Within r2SCAN+rVV10, the polar Pca2₁ phase of ZrO2 with 12.5 cat.% Al and compensating vacancies on 3.12% of O sites (in-plane lattice fixed to the polar phase's (111) plane at +2% biaxial strain, most stable orientation of this phase, one Zr28Al4O62 special quasirandom structure) (remark: not checked against measurements; the polar phase is strongly distorted; the best-oriented polar phase is strongly distorted) is found to have a relative energy with respect to the ferroelectric Pca2_1 film of -1.3 meV per formula unit.